Computed values

formula, case, method, remark, core-level Mo 3d binding-energy shift (relative to the same atom without the defect) [eV], initial-state part of the Mo 3d shift (relative to the same atom without the defect) [eV], final-state (screening) part of the Mo 3d shift (relative to the same atom without the defect) [eV]
Mo(110)/a-Al₂O₃/Mo(110) stack with 6.2 extra O atoms per nm², "Mo atom (bonded to 1 O at 2.21 Å, 9 Mo at 2.59 to 3.25 Å and 1 Al at 2.75 Å; bonded to the added Al; in the electrode's outer plane) at Al on Mo's site (1.0 Å outside the electrode's outer plane) in a stack", PBEsol ΔSCF on r²SCAN geometries, "atoms' shifts narrowly missed their lab check; one small model of the interface; the stack has a lower, rebuilt form", -0.24, -0.21, -0.03